Computed values

Compound, Space group, System, Theory, Remark, Surface formation energy [J/m²], observed
NaCl-type CsCl, -, "(001) surface plane, 7.1 Å slab", DFT-PBE, -, 0.08, -
monoclinic Ba₂LaTaO₆, C2/m, "(010) surface plane, 12.3 Å slab", DFT-PBE, -, 0.99, -
orthorhombic BaAg₂SnSe₄, I222, "(010) surface plane, 3.9 Å slab", DFT-PBE, -, 0.17, -
CsCl-type CoSi, -, "(110) surface plane, 7.8 Å slab", PET-OMat-S (machine-learned potential), -, 0.80, -
InAlN2, R3m, "(11-20) surface, 6.6 Å film", DFT (LDA), doubtful: it includes the strain energy of another functional's geometry, 1.80, -
Bi2Se, P-3m1, "(10-10) surface, 3.6 Å film", DFT-PBEsol, -, 0.40, -
hexagonal Si₃As₃N, P6₃/m, "(0001) surface plane, 5.7 Å slab", PBEsol+D3(BJ), doubtful: it includes the strain energy of another functional's geometry, 0.60, -
tetragonal CePt₂Si₂, P4/nmm, "(100) surface plane, 4.2 Å slab", DFT-PBEsol, -, 1.60, -
orthorhombic V₃B₄, Immm, "(100) surface plane, 5.9 Å slab", DFT-PBEsol, -, 4.18, -
orthorhombic CoNiAlAs, Pmc2₁, "(010) surface plane, 17.1 Å slab", DFT (LDA), -, 2.41, -
orthorhombic Si₂CN₄, Aea2, "(100) surface plane, 11.0 Å slab", DFT (LDA), doubtful: it includes the strain energy of another functional's geometry, 1.50, -
TiGeSi, C2/c, "(001) surface, 8.6 Å film", DFT-PBEsol, -, 1.92, -
InGa2As2Sb, P3m1, "(11-20) surface, 8.4 Å film", DFT-PBEsol, -, 0.54, -
PtAuIn4, R-3m, "(11-20) surface, 9.3 Å film", MACE-MPA-0 (machine-learned potential), -, 0.64, -
FeB-type YPt, Pnma, "(100) surface plane, 10.4 Å slab", DFT-PBEsol, -, 1.48, -
orthorhombic Mn₂Co, Fmmm, "(001) surface plane, 12.0 Å slab", MACE-MPA-0 (machine-learned potential), -, 2.93, -
rutile MoO2, P42/mnm, "(100) surface, 7.0 Å film", MACE-MPA-0 (machine-learned potential), -, 1.15, -
trigonal WMo₂, P3̄m1, "(101̄0) surface plane, 11.5 Å slab", DFT (LDA), -, 3.48, -
cubic Mo₃Ni, Pm3̄m, "(111) surface plane, 8.8 Å slab", EAM (force field), -, 1.72, -
rhombohedral Sb, -, "(101̄1) surface plane, 3.6 Å slab", PET-OMAD-S (machine-learned potential), -, 0.26, -
rock-salt InN, Fm3̄m, "(110) surface plane, 6.6 Å slab", revPBE+D3(BJ), doubtful: it includes the strain energy of another functional's geometry, 2.01, -
alpha-cristobalite SiO₂, P4₁2₁2, "(001) surface plane, 8.9 Å slab", r2SCAN+D4, doubtful: it includes the strain energy of another functional's geometry, 2.21, "SiO2 (amorphous): mean surface energy 0.259 J/m² (296 K, surface enthalpy, dried precipitated silica gel, heat of solution calorimetry)"
BeO, P42/mnm, "(001) surface, 9.4 Å film", PBE+D3, doubtful: it includes the strain energy of another functional's geometry, 2.12, -
tetragonal SnF₂, -, "(001) surface plane, 6.1 Å slab", DFT-PBE, doubtful: it includes the strain energy of another functional's geometry, 0.42, -
AgAlSSe, Cc, "(010) surface, 8.3 Å film", PBE+D3(BJ), doubtful: it includes the strain energy of another functional's geometry, 0.59, -
cubic PdCd₃, Pm3̄m, "(111) surface plane, 7.2 Å slab", DFT-PBE, doubtful: it includes the strain energy of another functional's geometry, 0.50, -
WZ InAs, -, "(101̄0) surface plane, 18.7 Å slab", DFT-PBEsol, -, 0.47, "InAs (F-43m): surface energy 0.43 J/m² (single crystal, (110) face, indentation)"
delta-AuSn, -, "(101̄0) surface plane, 15.3 Å slab", DFT-PBE, -, 0.51, -
Cs2O, R-3m, "(11-20) surface, 6.4 Å film", DFT (LDA), -, 0.44, -
monoclinic ordered Sc₀.₇₅Al₀.₂₅N, C2/m, "(010) surface plane, 6.2 Å slab", CHGNet 0.3.0 (machine-learned potential), "doubtful: the cells may differ in a second way, such as a distortion that only some of them made, so their differences needn't come from the stated change", 1.39, -
half-Heusler TiPtGe, F-43m, "(110) surface, 4.2 Å film", DFT-PBE, -, 1.72, -
HfTiGe2Si2, F222, "(110) surface, 8.7 Å film", DFT-PBE, -, 1.84, -